DFT results

Within PBEsol+SOC, Si3Ge2Sn [P3m1] (-1.6% uniaxial strain along [0001]) is found to have a calculated Eg of 0.0 eV.
ordered LiSr0.5Ca0.5Bi [P-3m1] (cell parameters taken from Li2SrCaSb2) was studied in WC, where its calculated Eg equals 0.3 eV.
Within hybrid DFT (HSE06), rubidium hexafluorohafnate [Fm-3m] is found to have a calculated Eg of 9.2 eV.
Within optB86b-vdW, SrLa2ZrO6 [R3] is found to have a calculated Eg of 4.1 eV.
ordered Hg0.8Cd0.2Se0.2Te0.8 [R3m] was studied in vdW-DF-cx, where its calculated Eg equals 0.0 eV.
Within DFT (r2SCAN), Ca3NBi [P6_3/mmc] is found to have a calculated Eg of 0.8 eV.
CaRuSi2 [P4/mmm] was studied in HSE12+SOC, where its calculated Eg equals 0.0 eV.
Within DFT (LDA), MgPtAl5 [P4/mmm] is found to have a calculated Eg of 0.0 eV.
Within r2SCAN0, BeCu2SnSeS3 [P1] (under 10 GPa pressure) is found to have a calculated Eg of 2.9 eV.
Na3LaAc2Te6 [C2/m] was studied in hybrid DFT (HSE06), where its calculated Eg equals 2.2 eV.
CsKAuP [P21/m] (at 1 GPa) was studied in hybrid DFT (HSE06), where its calculated Eg equals 1.3 eV.
Cd3Hg3Se2Te3S [Cm] was studied in hybrid DFT (HSE06), where its calculated Eg equals 0.6 eV.